Calculated properties

According to MVS, the InSc8S4(101) surface in I4/m, tetragonal (6.9 Å film) has a WF of 3.19 eV.
According to r2SCAN meta-GGA, the (010) surface of W7Ag in Cmmm (11.1 Å film) has a WF of 4.77 eV.